| compound | space group | system | theory | result |
|---|---|---|---|---|
| La2BiO2 | No. 139 | (001) plane strained biaxially by -1.6% | SevenNet-l3i5 (machine-learned potential) | E_strained − E_unstrained 4.028 meV/atom; mean in-plane normal stress in the tension-positive convention -1.687 GPa |
| ZrSn2S4Se2 | No. 8 | (010) plane strained biaxially by +1.5%, remaining dimensions unchanged | r2SCAN+D3(BJ) | E_strained − E_unstrained 2.548 meV/atom; mean in-plane normal stress in the tension-positive convention 1.070 GPa |
| BeHg4Se5 | No. 82 | (001) plane strained biaxially by +2% | vdW-DF2 | E_strained − E_unstrained 2.475 meV/atom; mean in-plane normal stress in the tension-positive convention 0.658 GPa |
| Cs2SnHgBr6 | R-3 | +1.2% biaxial strain in the (0001) plane | vdW-DF | E_strained − E_unstrained 1.180 meV/atom; mean in-plane normal stress in the tension-positive convention 0.401 GPa |
| MoSiGe | No. 153 | (0001) plane strained biaxially by +0.75% | r2SCAN+D3(BJ)-ATM | E_strained − E_unstrained 1.857 meV/atom; mean in-plane normal stress in the tension-positive convention 2.788 GPa |
| Li2O | No. 225 | under uniaxial strain of +3% in the [001] direction | BLYP | E_strained − E_unstrained 4.386 meV/atom; σ_uniaxial (tensile > 0) 5.817 GPa |
| tetragonal AgInS2 | - | (001) plane strained biaxially by -4.5% | PBEsol | E_strained − E_unstrained 15.41 meV/atom; mean in-plane normal stress in the tension-positive convention -2.308 GPa |
| VGe2 | No. 139 | [001], [110] shear strain component = +5.4% | PET-MAD-S 1.6 (machine-learned potential) | E_strained − E_unstrained 20.24 meV/atom; shear stress 8.118 GPa |
| rhombohedral Al4C3 | R-3m | +1% uniaxial strain along [11-20] | PET-MAD-S 1.6 (machine-learned potential) | E_strained − E_unstrained 0.925 meV/atom; σ_uniaxial (tensile > 0) 2.562 GPa |
| Ga2AlP3 | No. 119 | (001) plane strained biaxially by +1.5% | PET-OMat-S (machine-learned potential) | E_strained − E_unstrained 3.655 meV/atom; mean in-plane normal stress in the tension-positive convention 1.836 GPa |
| MgBeCd4Se2Te4 | No. 5 | +2% strain along [010], no Poisson relaxation | PET-MAD-S 1.6 (machine-learned potential) | E_strained − E_unstrained 2.113 meV/atom; σ_uniaxial (tensile > 0) 1.111 GPa |
| wolframite-type MgWO4 | - | [100], [010] shear strain component = +2.25% | PET-OMat-S+D3(BJ) (machine-learned potential) | E_strained − E_unstrained 1.141 meV/atom; shear stress 1.448 GPa |
| AgAlO2 | No. 194 | [11-20], [0001] shear strain component = +1.12% | PET-OMat-S (machine-learned potential) | E_strained − E_unstrained 0.097 meV/atom; shear stress 0.265 GPa |
| Sr2CdAsSb | Cmc21 | +1% biaxial strain in the (010) plane | r2SCAN | E_strained − E_unstrained 1.591 meV/atom; mean in-plane normal stress in the tension-positive convention 0.798 GPa |
| AgAl4 | R-3m | +2% uniaxial strain along [11-20], other dimensions held | PET-OMAD-S (machine-learned potential) | E_strained − E_unstrained 2.363 meV/atom; σ_uniaxial (tensile > 0) 2.260 GPa |
| MgHg2Zn3Te6 | No. 156 | -3.6% strain along [0001], no Poisson relaxation | PBEsol | E_strained − E_unstrained 10.86 meV/atom; σ_uniaxial (tensile > 0) -3.182 GPa |